Calculated properties

Pb2CO3Br2 (P4/mbm), Se substituting for Br (13-fold site), 1 in 8 | GGA-PBEsol | a-axis length: 8.282 Å | c: 8.985 Å | average distance from the dopant site to its 13 nearest neighbors: 3.473 Å | relative change in volume per atom: -0.660 %
Ge3BrI5 (P3m1), In at the Ge position (InGe) (site 2 of 3), with 8.33% indium | r2SCAN+rVV10 | a-axis length: 4.202 Å | c: 20.49 Å | average distance from the dopant site to its 6 nearest neighbors: 3.084 Å | relative change in volume per atom: 0.715 %
WIr3O8 (tungsten iridium oxide) (R-3) | GGA-PBEsol | a-axis length: 6.933 Å | c: 8.490 Å
Al3As2Sb (Cm) | GGA-PBE | a-axis length: 7.217 Å | length of lattice vector b: 12.51 Å | c: 4.172 Å